DFT results

Crystal & Symmetry & Theory & net magnetic moment μ [μB/atom] \\
\hline
rhombohedral ThPuBr$_6$ & R-3, #148 & r2SCAN+rVV10 & 0.75 \\
tetragonal VFe$_3$Ni$_{12}$ & P4/mmm, #123 & r²SCAN & 0.00 \\
CrTaTe4 & C2/m & r2SCAN+rVV10 & 0.00 \\
monoclinic MgTiO(BO$_3$) & P2$_1$/c, #14 & r2SCAN+U & 0.00 \\
orthorhombic FeIn$_2$PuO$_8$ & Cmmm, #65 & r2SCAN+U & 0.00 \\
trigonal TlBiMnF$_6$ & P-31c, #163 & r2SCAN+U & 0.56 \\
monoclinic MoFeNi & C2/m, #12 & r²SCAN & 0.70 \\
MnCoP6 & C2/m & r²SCAN & 0.24 \\
tetragonal La$_2$Nb$_2$O$_5$Se$_2$ & I4/mmm, #139 & r²SCAN & 0.13 \\
tetragonal CrPd$_9$In$_2$ & P4/mmm, #123 & r²SCAN & 0.00 \\
cubic CoF$_2$ (cobalt(II) fluoride) & Pa-3, #205 & r2SCAN+U & 0.00 \\
trigonal TlMnSnBr$_6$ & P312, #149 & r2SCAN+U+rVV10 & 0.00 \\
monoclinic K$_3$AmO$_4$ & P2/c, #13 & r²SCAN & 0.50 \\
trigonal CsInNpCl$_6$ & P312, #149 & r2SCAN+U & 0.33 \\
tetragonal Ni$_{14}$GeAs & P4/mmm, #123 & r²SCAN & 0.48 \\
Sr4CaMg & C2/c & r²SCAN & 0.03 \\
cubic Rb$_2$CdNpO$_6$ & Fm-3m, #225 & r²SCAN & 0.10 \\
tetragonal Rb$_3$CuF$_5$ & P4/mbm, #127 & r²SCAN & 0.11 \\
monoclinic Li$_2$CdPuCl$_8$ & P2/m, #10 & r2SCAN+rVV10 & 0.33 \\
hexagonal Ti$_3$Zn$_4$ & P6$_3$/m, #176 & r²SCAN & 0.15 \\
orthorhombic Sc$_6$AuIn$_5$ & Cmmm, #65 & r²SCAN & 0.00 \\
tetragonal VNi$_5$Ga$_4$ & P4/mmm, #123 & r²SCAN & 0.21 \\
ZrTi5Nb2 & Fmm2 & r²SCAN & 0.00 \\
Hf2FeRu & P4/mmm & r²SCAN & 0.00 \\
rhombohedral K$_2$NaV$_3$F$_{12}$ & R-3, #148 & r2SCAN+U & 0.33 \\
monoclinic CsFeBP$_2$O$_8$(OH) & P2$_1$/c, #14 & r2SCAN+U & 0.00 \\
monoclinic La$_3$CoGa$_3$ & C2/m, #12 & r²SCAN & 0.00 \\
monoclinic Mn(H$_2$PO$_4$)$_2$·2H$_2$O & P2$_1$/c, #14 & r2SCAN+U+rVV10 & 0.00 \\
Rb2NpW3O12 & R-3m & r²SCAN & 0.00 \\
CaAgCl4 & I41md & r2SCAN+rVV10 & 0.17 \\
tetragonal Yb$_2$MgSi$_2$ & P4/mbm, #127 & r²SCAN & 0.00 \\
tetragonal La$_4$NiAl$_3$O$_{12}$ & I4/mmm, #139 & r2SCAN+U & 0.00 \\